- YSc3S8 (P1): DFT-HSE06 computed band gap 2.5 eV
- W2Co3Cu (R-3m): DFT-PBEsol computed band gap 0.0 eV
- Mg2PbS3 (P-3m1), biaxially strained by +2% in the (0001) plane: DFT-PBEsol computed band gap 1.3 eV
- CsKCd2SPo2 (Cm): DFT (LDA) computed band gap 0.9 eV
- LaFBr2 (P6_3/mmc), under uniaxial strain of -1.5% in the [11-20] direction: DSH computed band gap 6.4 eV
- BaCdO2 (P3_121): DFT-HSE06 computed band gap 3.0 eV
- TaNbV3 (Cm): DFT-HSE06 computed band gap 0.0 eV
- HgInGaTe4 (I-4): M05-2X computed band gap 3.7 eV
- Mg2Zn3O5 (I-4m2), -2% biaxial strain in the (001) plane: DFT-HSE06 computed band gap 3.1 eV [experiment: Zn0.6Mg0.4O (alloy, wurtzite, P63mc): optical gap = 4.35 eV (film, 298 K, approximate, excitonic absorption edge, barrier layers, optical transmittance)]
- AlSiTe3 (C2/m), biaxially strained by +0.5% in the (001) plane: r2SCAN+rVV10 computed band gap 1.4 eV
- GaO (Imm2), -0.5% uniaxial strain along [010]: DFT-HSE06 computed band gap 2.8 eV
- YNi3Au2 (P6/mmm): DFT-PBEsol computed band gap 0.0 eV